{"compound": "Ge2Sc2Te5", "space_group": "P-3m1", "system": "neutral tellurium-on-germanium antisite, 36-atom cell, chemical potentials of the pure elements", "method": "rev-vdW-DF2", "formation energy [eV]": 1.75}
{"compound": "Ni5Zr", "space_group": "F-43m", "system": "neutral missing zirconium atom, 24-atom cell, Zr-rich growth conditions", "method": "LDA", "formation energy [eV]": 6.16}
{"compound": "hcp zirconium", "system": "neutral vacancy, 36-atom cell, chemical potentials of the pure elements", "method": "MEAM (force field)", "formation energy [eV]": 2.13, "observed": "Zr (β (bcc), Im-3m): vacancy formation energy 1.75 eV"}
{"compound": "HfO3Zn", "space_group": "R32", "system": "neutral interstitial oxygen, 40-atom cell, chemical potentials of the pure elements", "method": "LDA", "remark": "doubtful: it includes the strain energy of another functional's geometry", "formation energy [eV]": 0.29}
{"compound": "AlGaNP", "space_group": "P3m1", "system": "neutral missing gallium atom (next to 1 N and 3 P), biaxial ε_∥ = -1%, (0001) plane in the ordered lattice's basis, cell size 32 atoms, μ_i at pure-element values", "method": "LDA", "remark": "doubtful", "formation energy [eV]": -0.03}
{"compound": "MoSe2Te2Ti", "space_group": "P-6m2", "system": "neutral missing tellurium atom, 24-atom cell, chemical potentials of the pure elements", "method": "LDA", "remark": "doubtful: it includes the strain energy of another functional's geometry", "formation energy [eV]": 1.49}
{"compound": "N2TiZr", "space_group": "R-3m", "system": "neutral interstitial nitrogen, 28-atom cell, chemical potentials of the pure elements", "method": "PET-MAD-S 1.6 (machine-learned potential)", "formation energy [eV]": 3.83}
{"compound": "BiO3Ru", "space_group": "R3c", "system": "neutral ruthenium-on-bismuth antisite, 30-atom cell, chemical potentials of the pure elements", "method": "GGA-PBE", "formation energy [eV]": 1.88}
{"compound": "ScV4N5", "space_group": "P4/mmm", "system": "neutral N vacancy (4-fold site), 30-atom cell, from the pure elements", "method": "PET-OMat-S (machine-learned potential)", "formation energy [eV]": 3.68}
{"compound": "beta-ZrSi", "space_group": "Cmcm", "system": "neutral Zr vacancy, 24-atom cell, Zr-rich", "method": "LDA", "remark": "doubtful: it includes the strain energy of another functional's geometry", "formation energy [eV]": 4.30}
{"compound": "C3GeSi3Sn", "space_group": "Cm", "system": "neutral silicon-on-germanium antisite, 32-atom cell, chemical potentials of the pure elements", "method": "revTPSS", "remark": "doubtful: it includes the strain energy of another functional's geometry", "formation energy [eV]": -0.25}
{"compound": "MoN2V", "space_group": "P63/mmc", "system": "neutral vanadium-on-molybdenum antisite, 32-atom cell, chemical potentials of the pure elements", "method": "r²SCAN", "remark": "doubtful: it includes the strain energy of another functional's geometry", "formation energy [eV]": -1.25}
{"compound": "YRh2", "space_group": "Fd-3m", "system": "neutral Y vacancy, 24-atom cell, Rh-rich", "method": "GGA-PBEsol", "formation energy [eV]": 1.14}
{"compound": "beta-InSe", "space_group": "P63/mmc", "system": "neutral O interstitial, under -4.5% of biaxial strain in the (0001) plane, 32-atom cell, In-rich", "method": "LDA", "remark": "doubtful: it includes the strain energy of another functional's geometry", "formation energy [eV]": -0.44}
{"compound": "BTO (BaTiO3)", "space_group": "Pm", "system": "neutral missing oxygen atom (next to 1 Ti), 30-atom cell, chemical potentials of the pure elements", "method": "GGA-PBEsol", "formation energy [eV]": 5.33}
{"compound": "Al2GaIn3N6", "space_group": "Cm", "system": "neutral missing aluminum atom, 36-atom cell, chemical potentials of the pure elements", "method": "r²SCAN", "remark": "doubtful: it includes the strain energy of another functional's geometry", "formation energy [eV]": 8.91}
{"compound": "Al2N3Sc", "space_group": "P3m1", "system": "neutral missing scandium atom, 24-atom cell, chemical potentials of the pure elements", "method": "GGA-PBEsol", "formation energy [eV]": 9.39}
{"compound": "K2TaNbO6", "space_group": "P4/mmm", "system": "neutral H interstitial, 30-atom cell, from the pure elements", "method": "WC", "remark": "doubtful: it includes the strain energy of another functional's geometry", "formation energy [eV]": 0.35}
{"compound": "SSe4Zn5", "space_group": "Cm", "system": "neutral interstitial zinc, 30-atom cell, chemical potentials of the pure elements", "method": "GGA-PBE", "formation energy [eV]": 2.65}
{"compound": "Mg2ZnO3", "space_group": "C2/m", "system": "neutral O vacancy (site 1 of 2), 36-atom cell, from the pure elements", "method": "GGA-PBE", "formation energy [eV]": 5.34}
{"compound": "hafnium titanate (HfTiO4)", "space_group": "Pmc21", "system": "neutral interstitial hafnium, 24-atom cell, chemical potentials of the pure elements", "method": "r²SCAN", "formation energy [eV]": 0.99}
{"compound": "AlSb", "space_group": "I-4m2", "system": "neutral Sb-on-Al antisite, under +1.6% of biaxial strain in the (001) plane, 54-atom cell, Al-rich", "method": "PET-OMat-S (machine-learned potential)", "formation energy [eV]": 1.72}
{"compound": "zinc silicon nitride (ZnSiN2)", "space_group": "P3m1", "system": "neutral interstitial copper, 36-atom cell, chemical potentials of the pure elements", "method": "LDA", "remark": "doubtful: it includes the strain energy of another functional's geometry", "formation energy [eV]": 2.01}
{"compound": "NbSe8W3", "space_group": "Pmm2", "system": "neutral missing selenium atom (site 1 of 4), 24-atom cell, chemical potentials of the pure elements", "method": "r2SCAN+D3(BJ)", "formation energy [eV]": 2.99}
{"compound": "NiAs-type nickel(II) telluride", "system": "neutral interstitial boron, in-plane strain: +0.5% biaxial, plane: (0001), cell size: 32 atoms, μ_Te at the Te-rich limit", "method": "optB86b-vdW", "remark": "doubtful: it includes the strain energy of another functional's geometry", "formation energy [eV]": 3.07}
{"compound": "Al2AsP", "space_group": "R3m", "system": "neutral aluminum-on-phosphorus antisite (site 2 of 2), 32-atom cell, chemical potentials of the pure elements", "method": "GGA-PBE", "formation energy [eV]": 3.96}
{"compound": "Hf2O8TiZr", "space_group": "I-4", "system": "neutral titanium-on-hafnium antisite (4-fold site), 24-atom cell, chemical potentials of the pure elements", "method": "PET-OMat-S (machine-learned potential)", "formation energy [eV]": 1.67}
{"compound": "AlGa2InO6", "space_group": "R3", "system": "neutral missing gallium atom (site 1 of 2), 40-atom cell, chemical potentials of the pure elements", "method": "GGA-PBE", "formation energy [eV]": 8.79}
{"compound": "ZnAlInSe4", "space_group": "I-4", "system": "neutral Cu interstitial, 35-atom cell, from the pure elements", "method": "GGA-PBE", "remark": "doubtful", "formation energy [eV]": 0.91}
{"compound": "MgO2Zn", "space_group": "R-3m", "system": "neutral missing oxygen atom, 52-atom cell, chemical potentials of the pure elements", "method": "LDA", "remark": "doubtful: it includes the strain energy of another functional's geometry", "formation energy [eV]": 5.59}
{"compound": "Bi3SSbTe5", "space_group": "P1", "system": "neutral interstitial oxygen, 30-atom cell, chemical potentials of the pure elements", "method": "PBE+D3", "remark": "doubtful: it includes the strain energy of another functional's geometry", "formation energy [eV]": -0.34}
{"compound": "CoNiSi4", "space_group": "Pmmn", "system": "neutral silicon-on-cobalt antisite, 24-atom cell, chemical potentials of the pure elements", "method": "MACE-MPA-0 (machine-learned potential)", "formation energy [eV]": 3.39}